{"compound": "K3Np2TiS6", "space_group": "C2/m, No. 12", "method": "r²SCAN", "formation energy [eV/atom]": -1.82}
{"compound": "Sr3CuTa2O9", "space_group": "C2/m, No. 12", "method": "r²SCAN", "formation energy [eV/atom]": -2.96}
{"compound": "NiRh5Al6", "space_group": "Immm, No. 71", "method": "r²SCAN", "formation energy [eV/atom]": -1.06}
{"compound": "AgZr2(PO4)3", "space_group": "R-3c", "method": "r²SCAN", "formation energy [eV/atom]": -2.75}